Compound & Symmetry & Case & Method & Result \\
\hline
SrTa₄O₈ & R3m & - & r²SCAN & volume per atom 15 Å^3/atom \\
Ca₄(O₂)F₆ & Cmmm & - & HSE06 & calculated Eg^dir 5.96 eV \\
Hf(SeO3)2 & P-3 & - & HSE06 & calculated band gap 5.2 eV \\
Mg₂BeSiB₂C₂ & P3m1 & - & r²SCAN & volume per atom 10 Å^3/atom \\
PrPaNi₂In & Cmmm & - & r²SCAN & volume per atom 21 Å^3/atom \\
Fe2Cr3O12 & Pbcn & - & r2SCAN+U & incompressibility 58 GPa \\
MnTi₂O₄ & Fd3̄m & - & r²SCAN & modulus of elasticity in shear 46 GPa; Young's modulus (Y) 128 GPa \\
AuCu3-type YIn₃ & - & (211) surface plane & r²SCAN & work function 3.8 eV \\